Simulation summary

SOGGA11 predicts that CsNa<sub>2</sub>SbSe<sub>4</sub> [#121] has a directionally averaged hole effective mass (harmonic mean) of 2.936 m₀. PBEsol predicts that Sc<sub>2</sub>SnSiO<sub>7</sub> [#8] has a directionally averaged hole effective mass (harmonic mean) of 2.119 m₀, a Voigt–Reuss–Hill shear modulus of 49.96 GPa, a Hill Young's modulus E<sub>H</sub> of 132.0 GPa, a VRH Poisson's ratio of 0.321 and a longitudinal sound velocity v<sub>l</sub> (polycrystalline) of 6.800 km s⁻¹. PBEsol predicts that MgGa<sub>2</sub>Se<sub>3</sub>Te [#1] has a directionally averaged hole effective mass (harmonic mean) of 0.342 m₀, a Voigt–Reuss–Hill shear modulus of 17.79 GPa, a Hill Young's modulus E<sub>H</sub> of 45.39 GPa, a VRH Poisson's ratio of 0.275 and a longitudinal sound velocity v<sub>l</sub> (polycrystalline) of 3.490 km s⁻¹. r2SCAN gives NaKSeS [P3m1] a directionally averaged hole effective mass (harmonic mean) of 1.272 m₀.